DFT results

crystal, space group, method, result
TaVRh, "Amm2, no. 38", r2SCAN, "electrons per atom (filled shells, Ta 5d) 3.9; band centre from the Fermi level (filled shells, Ta 5d) -2.27 eV; electrons per atom (filled shells, V 3d) 3.9; band centre from the Fermi level (filled shells, V 3d) -1.94 eV; electrons per atom (filled shells, Rh 4d) 8.2; band centre from the Fermi level (filled shells, Rh 4d) -3.56 eV"
Rh4IrGa5, "P4/mmm, no. 123", r2SCAN, "electrons per atom (filled shells, Ga 4p) 2.1; band centre from the Fermi level (filled shells, Ga 4p) -5.14 eV"
LiTlO2, "I41/amd, no. 141", r2SCAN, "electrons per atom (filled shells, Tl 6s) 0.8; band centre from the valence band top (filled shells, Tl 6s) -5.35 eV; electrons per atom (filled shells, Tl 6p) 0.8; band centre from the valence band top (filled shells, Tl 6p) -3.14 eV; electrons per atom (filled shells, O 2p) 5.0; band centre from the valence band top (filled shells, O 2p) -2.02 eV"
CuCoSe4, "P21/c, no. 14", r2SCAN, "electrons per atom (filled shells, Cu 3d) 9.6; band centre from the Fermi level (filled shells, Cu 3d) -2.66 eV; electrons per atom (filled shells, Co 3d) 7.8; band centre from the Fermi level (filled shells, Co 3d) -2.05 eV; electrons per atom (filled shells, Se 4p) 4.3; band centre from the Fermi level (filled shells, Se 4p) -4.25 eV"
La3PuO8, "Cmcm, no. 63", r2SCAN+U, "electrons per atom (filled shells, La 5d) 1.1; band centre from the valence band top (filled shells, La 5d) -2.09 eV; electrons per atom (filled shells, La 4f) 0.2; band centre from the valence band top (filled shells, La 4f) -1.20 eV; electrons per atom (filled shells, Pu 6d) 1.6; band centre from the valence band top (filled shells, Pu 6d) -3.46 eV"
LaMgPd2Zn2, P-3m1, r2SCAN, "electrons per atom (filled shells, Zn 3d) 10; band centre from the Fermi level (filled shells, Zn 3d) -7.41 eV"
Li5TlO4, "P42/nmc, no. 137", r2SCAN, "electrons per atom (filled shells, Tl 6s) 0.9; band centre from the valence band top (filled shells, Tl 6s) -4.97 eV; electrons per atom (filled shells, Tl 6p) 0.9; band centre from the valence band top (filled shells, Tl 6p) -2.19 eV; electrons per atom (filled shells, O 2p) 5.3; band centre from the valence band top (filled shells, O 2p) -1.22 eV"
C13H15N3O3, "Cc, no. 9", r2SCAN+rVV10, "electrons per atom (filled shells, C 2p) 2.7; band centre from the valence band top (filled shells, C 2p) -4.97 eV; electrons per atom (filled shells, H 1s) 0.6; band centre from the valence band top (filled shells, H 1s) -5.85 eV; electrons per atom (filled shells, O 2p) 4.7; band centre from the valence band top (filled shells, O 2p) -4.23 eV"
Ag3NbTe2S2, Cmm2, r2SCAN+rVV10, "electrons per atom (filled shells, Te 5p) 4.4; band centre from the valence band top (filled shells, Te 5p) -2.54 eV; electrons per atom (filled shells, S 3p) 4.6; band centre from the valence band top (filled shells, S 3p) -3.58 eV"
DyBi2O4Br, "P4/mmm, no. 123", r2SCAN, "electrons per atom (filled shells, Dy 5d) 1.1; band centre from the valence band top (filled shells, Dy 5d) -3.06 eV; electrons per atom (filled shells, Bi 6s) 1.7; band centre from the valence band top (filled shells, Bi 6s) -8.31 eV; electrons per atom (filled shells, Bi 6p) 1.4; band centre from the valence band top (filled shells, Bi 6p) -3.49 eV"
Ni2P, "Fm-3m, no. 225", r2SCAN, "electrons per atom (filled shells, Ni 3d) 8.8; band centre from the Fermi level (filled shells, Ni 3d) -2.55 eV; electrons per atom (filled shells, P 3p) 3.9; band centre from the Fermi level (filled shells, P 3p) -5.74 eV"
cubic Laves phase PuRh2, -, r2SCAN, "electrons per atom (filled shells, Pu 6d) 2.4; band centre from the Fermi level (filled shells, Pu 6d) -2.84 eV; electrons per atom (filled shells, Pu 5f) 5.3; band centre from the Fermi level (filled shells, Pu 5f) -1.24 eV; electrons per atom (filled shells, Rh 4d) 8.2; band centre from the Fermi level (filled shells, Rh 4d) -2.65 eV"
LaZr2Zn9, "R-3m, no. 166", r2SCAN, "electrons per atom (filled shells, La 5d) 3.2; band centre from the Fermi level (filled shells, La 5d) -2.26 eV; electrons per atom (filled shells, La 4f) 0.2; band centre from the Fermi level (filled shells, La 4f) -1.44 eV; electrons per atom (filled shells, Zr 4d) 3.5; band centre from the Fermi level (filled shells, Zr 4d) -1.53 eV"
Cs2CrTe3O12, "R-3m, no. 166", r2SCAN, "electrons per atom (filled shells, Te 5p) 1.3; band centre from the valence band top (filled shells, Te 5p) -6.63 eV; electrons per atom (filled shells, O 2p) 5.0; band centre from the valence band top (filled shells, O 2p) -3.31 eV"
NaVO2(IO3)2·H2O, "P21, no. 4", r2SCAN+rVV10, "electrons per atom (filled shells, V 3d) 3.0; band centre from the valence band top (filled shells, V 3d) -2.84 eV; electrons per atom (filled shells, H 1s) 0.4; band centre from the valence band top (filled shells, H 1s) -6.54 eV; electrons per atom (filled shells, I 5p) 2.2; band centre from the valence band top (filled shells, I 5p) -5.11 eV"
C4H8N10O6, "P-1, no. 2", r2SCAN+rVV10, "electrons per atom (filled shells, C 2p) 2.4; band centre from the valence band top (filled shells, C 2p) -5.60 eV; electrons per atom (filled shells, H 1s) 0.5; band centre from the valence band top (filled shells, H 1s) -7.43 eV; electrons per atom (filled shells, O 2p) 4.3; band centre from the valence band top (filled shells, O 2p) -3.63 eV"
K2SrMnF6, "P21/c, no. 14", r2SCAN+U, "electrons per atom (filled shells, K 3p) 6.0; band centre from the valence band top (filled shells, K 3p) -12.60 eV; electrons per atom (filled shells, Mn 3d) 5.1; band centre from the valence band top (filled shells, Mn 3d) -1.65 eV; electrons per atom (filled shells, F 2p) 5.8; band centre from the valence band top (filled shells, F 2p) -3.90 eV"
CdZnSn2Sb4, "I-4, no. 82", r2SCAN+rVV10, "electrons per atom (filled shells, Cd 4d) 10; band centre from the valence band top (filled shells, Cd 4d) -8.83 eV; electrons per atom (filled shells, Zn 3d) 10; band centre from the valence band top (filled shells, Zn 3d) -7.35 eV; electrons per atom (filled shells, Sn 5s) 1.4; band centre from the valence band top (filled shells, Sn 5s) -8.07 eV"
Ni2Pd4P3, "Amm2, no. 38", r2SCAN, "electrons per atom (filled shells, Ni 3d) 8.8; band centre from the Fermi level (filled shells, Ni 3d) -2.59 eV; electrons per atom (filled shells, Pd 4d) 9.1; band centre from the Fermi level (filled shells, Pd 4d) -3.93 eV; electrons per atom (filled shells, P 3p) 3.7; band centre from the Fermi level (filled shells, P 3p) -5.55 eV"
Cu3(PO4)2·H2O, "C2/c, no. 15", r2SCAN+U, "electrons per atom (filled shells, Cu 3d) 9.2; band centre from the valence band top (filled shells, Cu 3d) -3.30 eV; electrons per atom (filled shells, H 1s) 0.4; band centre from the valence band top (filled shells, H 1s) -7.31 eV; electrons per atom (filled shells, P 3p) 1.0; band centre from the valence band top (filled shells, P 3p) -5.34 eV"
CsCuMn2I8, P-3, r2SCAN+U+rVV10, "electrons per atom (filled shells, I 5p) 5.4; band centre from the Fermi level (filled shells, I 5p) -1.79 eV"
MnCo2Sn3, "Cmmm, no. 65", r2SCAN, "electrons per atom (filled shells, Mn 3d) 5.8; band centre from the Fermi level (filled shells, Mn 3d) -2.71 eV; electrons per atom (filled shells, Co 3d) 8.0; band centre from the Fermi level (filled shells, Co 3d) -1.98 eV; electrons per atom (filled shells, Sn 5s) 1.5; band centre from the Fermi level (filled shells, Sn 5s) -7.95 eV"
Rb2KNp2O7, "P-1, no. 2", r2SCAN+U, "electrons per atom (filled shells, Rb 4p) 5.9; band centre from the valence band top (filled shells, Rb 4p) -10.31 eV; electrons per atom (filled shells, K 3p) 6.0; band centre from the valence band top (filled shells, K 3p) -12.80 eV; electrons per atom (filled shells, Np 6d) 1.6; band centre from the valence band top (filled shells, Np 6d) -3.85 eV"
C12H4B2Br2Cl4, "C2/c, no. 15", r2SCAN+rVV10, "electrons per atom (filled shells, C 2p) 3.0; electrons per atom (filled shells, H 1s) 0.7; band centre from the valence band top (filled shells, H 1s) -5.59 eV; electrons per atom (filled shells, B 2p) 2.0; electrons per atom (filled shells, Br 4p) 5.2; band centre from the valence band top (filled shells, Br 4p) -2.00 eV"
Cd2SbBr, "I-42d, no. 122", r2SCAN+rVV10, "electrons per atom (filled shells, Cd 4d) 10; band centre from the valence band top (filled shells, Cd 4d) -8.26 eV; electrons per atom (filled shells, Sb 5s) 1.8; band centre from the valence band top (filled shells, Sb 5s) -8.44 eV; electrons per atom (filled shells, Sb 5p) 4.5; band centre from the valence band top (filled shells, Sb 5p) -1.22 eV"
Nb3SBrCl6, "P3m1, no. 156", r2SCAN+rVV10, "electrons per atom (filled shells, Nb 4d) 3.9; electrons per atom (filled shells, S 3p) 4.3; band centre from the valence band top (filled shells, S 3p) -2.98 eV; electrons per atom (filled shells, Br 4p) 5.3; band centre from the valence band top (filled shells, Br 4p) -3.45 eV; electrons per atom (filled shells, Cl 3p) 5.3"
Cs5Re2N6, "C2/c, no. 15", r2SCAN+rVV10, "electrons per atom (filled shells, Cs 5p) 5.9; band centre from the valence band top (filled shells, Cs 5p) -8.85 eV; electrons per atom (filled shells, Re 5d) 4.5; band centre from the valence band top (filled shells, Re 5d) -4.09 eV; electrons per atom (filled shells, N 2p) 4.2; band centre from the valence band top (filled shells, N 2p) -2.43 eV"
Mg17AgAl11, "Cm, no. 8", r2SCAN, "electrons per atom (filled shells, Ag 4d) 9.8; band centre from the Fermi level (filled shells, Ag 4d) -5.74 eV; electrons per atom (filled shells, Al 3p) 3.1; band centre from the Fermi level (filled shells, Al 3p) -3.18 eV"
La3Pd2Pt2Ge4, "Immm, no. 71", r2SCAN, "electrons per atom (filled shells, La 5d) 2.0; band centre from the Fermi level (filled shells, La 5d) -2.48 eV; electrons per atom (filled shells, La 4f) 0.2; band centre from the Fermi level (filled shells, La 4f) -1.88 eV; electrons per atom (filled shells, Pd 4d) 9.2; band centre from the Fermi level (filled shells, Pd 4d) -3.38 eV"
C26H48N2O4, "P-1, no. 2", r2SCAN+rVV10, "electrons per atom (filled shells, C 2p) 3.0; band centre from the valence band top (filled shells, C 2p) -3.72 eV; electrons per atom (filled shells, H 1s) 0.7; band centre from the valence band top (filled shells, H 1s) -4.07 eV; electrons per atom (filled shells, O 2p) 4.7; band centre from the valence band top (filled shells, O 2p) -3.04 eV"
Mg2TiRh4Ga, "P4/mmm, no. 123", r2SCAN, "electrons per atom (filled shells, Ga 4p) 2.5; band centre from the Fermi level (filled shells, Ga 4p) -3.59 eV"
WRuB, "C2/m, no. 12", r2SCAN, "electrons per atom (filled shells, W 5d) 4.8; band centre from the Fermi level (filled shells, W 5d) -3.60 eV; electrons per atom (filled shells, Ru 4d) 7.1; band centre from the Fermi level (filled shells, Ru 4d) -3.51 eV; electrons per atom (filled shells, B 2p) 2.5; band centre from the Fermi level (filled shells, B 2p) -6.01 eV"